DFT results

Crystal & Space group & System & experiment & Theory & Remark & Result \\
\hline
AlCu & P4/mmm & (110) surface, 11.8 Å film & - & GGA-PBEsol & - & surface energy 1.28 J/m2 \\
MgCdZnO$_3$ & Cm & neutral native Zn interstitial, 36 atoms/cell & - & HSE & - & calculated widest gap near the Fermi level 1.857 eV; calculated gap between filled and empty levels 0.000 eV \\
YLuCl$_6$ & - & Te dopant on a Cl site in a sheet, 1 out of 24 & - & GGA-PBEsol & - & electron affinity 5.86 eV \\
brannerite-type CdV$_2$O$_6$(010) surface & - & 5.3 Å slab & - & GGA-PBE & - & calculated band gap 2.14 eV \\
trigonal LiNbO$_3$(11$\bar{2}$0) surface & - & 7.8 Å slab & LiNbO3 (R3c): electron affinity 1.5 eV & GGA-PBE & - & electron affinity 4.10 eV \\
MoVS$_4$ & P$\bar{6}$m2 & Cr dopant on a vanadium site, 1 out of 4 & - & PBE+D3(BJ) & - & density of states within about 0.4 eV of the Fermi level 0.317 states/eV per atom; spin polarisation near the Fermi level -19.84 %; net spin moment of the cell 0.710 μB; largest spin moment on one atom 0.950 μB \\
orthorhombic Mo$_2$NiB$_2$(010) surface & - & 4.5 Å slab & - & DFT-LDA & - & surface energy 3.44 J/m2 \\
NaNbO$_3$(11$\bar{2}$0) surface & R3c & 5.4 Å slab & - & GGA-PBE & doubtful: it includes the strain energy of another functional's geometry & surface energy 0.73 J/m2 \\
HfZrN2 & P-6m2 & neutral Zr-on-Hf antisite, 36-atom cell & - & GGA-PBEsol & - & mean outward shift of the defect site's first shell of neighbours 0.022 Å; largest shift of a host atom 0.023 Å \\
ZB InP & - & - & band gap 1.42 eV & MS2 & - & calculated band gap 0.86 eV \\
Li$_2$PtF$_6$ & P4$_2$/mnm & - & - & HSE06@PBE & - & calculated smallest direct gap 4.757 eV \\
MgCdTe2 & P3m1 & (11-20) surface, 7.0 Å film & - & GGA-PBE & - & calculated band gap 2.11 eV \\